{"formula": "R-3c LaAlO3(01-12) on P-4m2 Si3Ge(110) [diamond structure (100)], fit 3", "xc": "r²SCAN+rVV10", "shortest distance across [Å]": 1.64}
{"formula": "cubic MgAu(110) deposited on orthorhombic AlGaN₂(010) [wurtzite (10-10)], lattice match 2", "xc": "r²SCAN+rVV10", "shortest distance across [Å]": 2.11, "interface dipole [eV]": -0.689}
{"formula": "cubic platinum(111) deposited on cubic carbon(111), lattice match 2", "xc": "r²SCAN+rVV10", "shortest distance across [Å]": 2.09}
{"formula": "tantalum nitride (101̄0) (P6̄2m) deposited on cubic calcium selenide (100), lattice match 2", "xc": "r²SCAN+rVV10", "shortest distance across [Å]": 2.38, "interface dipole [eV]": 0.839}
{"formula": "tetragonal indium(110) deposited on cubic gallium phosphide (110), lattice match 2", "xc": "r²SCAN+rVV10", "shortest distance across [Å]": 2.56, "interface dipole [eV]": -0.825}
{"formula": "P4132 Ta3Al2C(110) on P42/mnm SnO2(110)", "xc": "r²SCAN+rVV10", "shortest distance across [Å]": 1.76, "interface dipole [eV]": -1.99}
{"formula": "monoclinic tantalum diarsenide (201̄) deposited on cubic beryllium telluride (110)", "xc": "r²SCAN+rVV10", "shortest distance across [Å]": 2.25, "interface dipole [eV]": 0.812}
{"formula": "Pm-3m HoRh(110) on Fm-3m KCl(100)", "xc": "r²SCAN+rVV10", "shortest distance across [Å]": 2.59, "interface dipole [eV]": 2.30}
{"formula": "hexagonal LiPd(101̄1) deposited on orthorhombic AlGaN₂(010) [wurtzite (10-10)]", "xc": "r²SCAN+rVV10", "shortest distance across [Å]": 1.95, "interface dipole [eV]": -0.936}
{"formula": "Pm-3m Sc3InN(100) on Fm-3m KCl(100)", "xc": "r²SCAN+rVV10", "shortest distance across [Å]": 2.79, "interface dipole [eV]": 2.29}
{"formula": "cubic scandium oxide (110) deposited on cubic carbon(110)", "xc": "r²SCAN+rVV10", "shortest distance across [Å]": 1.44}
{"formula": "gallium selenide (0001) (P6̄m2) deposited on cubic silicon(111), lattice match 2", "xc": "r²SCAN+rVV10", "shortest distance across [Å]": 2.72}